{"compound": "Ni(100) deposited on Ba2OTe(001)", "method": "r²SCAN+rVV10", "remark": "this method failed a lab check: work of separation", "work of separation W_sep [J/m²]": 1.10}
{"compound": "Ag(100) deposited on Mg3P2(110)", "method": "r²SCAN+rVV10", "remark": "this method failed a lab check: work of separation", "work of separation W_sep [J/m²]": 1.21}
{"compound": "WC(10-10) deposited on Fe2B(101)", "method": "r²SCAN+rVV10", "work of separation W_sep [J/m²]": 4.40, "shortest interatomic distance across the interface [Å]": 1.61, "contact potential difference (CPD) [eV]": 1.21}
{"compound": "La3TaO7(110) deposited on Bi2GeTe4(0001)", "method": "r²SCAN+rVV10", "work of separation W_sep [J/m²]": 0.325, "shortest interatomic distance across the interface [Å]": 2.82, "interface dipole [eV]": -0.420}
{"compound": "Na3As(0001) deposited on ZnO(11-20)", "method": "r²SCAN+rVV10", "work of separation W_sep [J/m²]": 1.02, "shortest interatomic distance across the interface [Å]": 2.15, "interface dipole [eV]": -1.97}
{"compound": "Fm-3m Pd(100) on R3m Ga3PO7(11-20)", "method": "r²SCAN+rVV10", "remark": "this method failed a lab check: work of separation", "work of separation W_sep [J/m²]": 1.78}
{"compound": "SrO(100) deposited on SrGeO3(11-1)", "method": "r²SCAN+rVV10", "work of separation W_sep [J/m²]": 0.633, "shortest interatomic distance across the interface [Å]": 1.79, "interface dipole [eV]": -1.88}
{"compound": "P21/c SrBiO3(010) on Pm-3m BaSnO3(110)", "method": "r²SCAN+rVV10", "work of separation W_sep [J/m²]": 2.47, "shortest interatomic distance across the interface [Å]": 2.04, "interface dipole [eV]": -0.500}
{"compound": "Ag(100) deposited on PbZrO3(001)", "method": "r²SCAN+rVV10", "remark": "this method failed a lab check: work of separation", "work of separation W_sep [J/m²]": 1.05}
{"compound": "R-3m KHoS2(0001) on P-3m1 MgI2(0001)", "method": "r²SCAN+rVV10", "work of separation W_sep [J/m²]": 0.175, "shortest interatomic distance across the interface [Å]": 3.65, "interface dipole [eV]": -0.369}
{"compound": "Pm-3m KMgH3(100) on I-4 Cu2ZnSnS4(100)", "method": "r²SCAN+rVV10", "work of separation W_sep [J/m²]": 1.13, "shortest interatomic distance across the interface [Å]": 1.38, "interface dipole [eV]": -2.61}
{"compound": "Fm-3m Ni(111) on P3121 Se(10-10)", "method": "r²SCAN+rVV10", "remark": "this method failed a lab check: work of separation", "work of separation W_sep [J/m²]": 2.47}
{"compound": "As2Te3(001) deposited on LaOF(101)", "method": "r²SCAN+rVV10", "work of separation W_sep [J/m²]": 0.376, "shortest interatomic distance across the interface [Å]": 2.79, "interface dipole [eV]": 0.370}
{"compound": "V3Si(111) deposited on Au(111), coincidence cell 4", "method": "r²SCAN+rVV10", "work of separation W_sep [J/m²]": 3.39, "shortest interatomic distance across the interface [Å]": 2.54, "contact potential difference (CPD) [eV]": -1.34}
{"compound": "TaO2(100) deposited on Dy2O3(110)", "method": "r²SCAN+rVV10", "remark": "this method failed a lab check: work of separation", "work of separation W_sep [J/m²]": 1.32}
{"compound": "W2B(101) deposited on TiN(100), coincidence cell 2", "method": "r²SCAN+rVV10", "work of separation W_sep [J/m²]": 2.55, "shortest interatomic distance across the interface [Å]": 2.15, "contact potential difference (CPD) [eV]": 1.65}
{"compound": "GaP(111)B deposited on CaZn2P2(0001)", "method": "r²SCAN+rVV10", "work of separation W_sep [J/m²]": 1.23, "shortest interatomic distance across the interface [Å]": 2.24, "interface dipole [eV]": -0.201}
{"compound": "Cu3Sn(001) deposited on PtP2(100)", "method": "r²SCAN+rVV10", "remark": "this method failed a lab check: work of separation", "work of separation W_sep [J/m²]": 1.98}
{"compound": "CaTe(100) deposited on monoclinic HfZrO4(001) [ferroelectric hafnia (100)]", "method": "r²SCAN+rVV10", "work of separation W_sep [J/m²]": 0.644, "shortest interatomic distance across the interface [Å]": 2.35, "interface dipole [eV]": -0.321}
{"compound": "Ir2P(110) deposited on Ca3WO6(010)", "method": "r²SCAN+rVV10", "remark": "this method failed a lab check: work of separation", "work of separation W_sep [J/m²]": 1.50}
{"compound": "TiN(100) deposited on TeO3(10-11)", "method": "r²SCAN+rVV10", "remark": "this method failed a lab check: work of separation", "work of separation W_sep [J/m²]": 3.49}
{"compound": "P-6m2 WC(10-10) on P63/mmc Ti2AlN(10-10)", "method": "r²SCAN+rVV10", "work of separation W_sep [J/m²]": 3.02, "shortest interatomic distance across the interface [Å]": 2.04, "contact potential difference (CPD) [eV]": 1.46}
{"compound": "P63/mmc La(0001) on Fm-3m NiSi2(110), fit 3", "method": "r²SCAN+rVV10", "work of separation W_sep [J/m²]": 2.75, "shortest interatomic distance across the interface [Å]": 2.83, "contact potential difference (CPD) [eV]": -1.34}
{"compound": "hexagonal La(0001) deposited on Ni2Ge(001)", "method": "r²SCAN+rVV10", "work of separation W_sep [J/m²]": 3.52, "shortest interatomic distance across the interface [Å]": 2.57, "contact potential difference (CPD) [eV]": -1.56}
{"compound": "TaO2(101) deposited on Xe(111)", "method": "r²SCAN+rVV10", "remark": "this method failed a lab check: work of separation", "work of separation W_sep [J/m²]": 0.241}
{"compound": "NdTe(100) deposited on MgO(100)", "method": "r²SCAN+rVV10", "remark": "this method failed a lab check: work of separation", "work of separation W_sep [J/m²]": 0.392}
{"compound": "Im-3m W(110) on F-43m AlAs(110)", "method": "r²SCAN+rVV10", "remark": "this method failed a lab check: work of separation", "work of separation W_sep [J/m²]": 2.89}
{"compound": "Rh(001) deposited on X1 oxyorthosilicate-structured La2SiO5(100)", "method": "r²SCAN+rVV10", "remark": "this method failed a lab check: a work of adhesion's change between two substrates", "work of separation W_sep [J/m²]": 1.52, "adhesion work (no more than twice the surface energy of the metal) [J/m²]": 1.52, "equilibrium wetting angle θeq [deg]": 120}
{"compound": "NbRu(101) deposited on bcc W(110)", "method": "r²SCAN+rVV10", "work of separation W_sep [J/m²]": 6.13, "shortest interatomic distance across the interface [Å]": 2.72, "contact potential difference (CPD) [eV]": -0.525}
{"compound": "AlInN2(110) [wurtzite (10-10)] deposited on KAgO(110)", "method": "r²SCAN+rVV10", "work of separation W_sep [J/m²]": 0.982, "shortest interatomic distance across the interface [Å]": 1.87, "interface dipole [eV]": 3.58}
{"compound": "InGaSb2(001) [zincblende (100)] deposited on Ba2PdF6(100)", "method": "r²SCAN+rVV10", "work of separation W_sep [J/m²]": 1.08, "shortest interatomic distance across the interface [Å]": 1.95, "interface dipole [eV]": -0.485}
{"compound": "Ag(111) deposited on SiO2(0001) (quartz type)", "method": "r²SCAN+rVV10", "remark": "this method failed a lab check: a work of adhesion's change between two substrates", "work of separation W_sep [J/m²]": 0.320, "adhesion work (no more than twice the surface energy of the metal) [J/m²]": 0.320, "equilibrium wetting angle θeq [deg]": 138, "measured": "Ag on SiO2: work of adhesion = 0.174 J/m² (1373 K, liquid metal, in He-5%H2, sessile drop)"}